Computed values

tetragonal In2AlP2As (space group I-4m2, No. 119), +0.8% biaxial strain in the (001) plane
functional: PBEsol
V/N: 24.6 Å³/atom

Ta2CdC (space group P63/mmc)
functional: PET-MAD-S 1.6 (machine-learned potential)
bulk modulus K: 177 GPa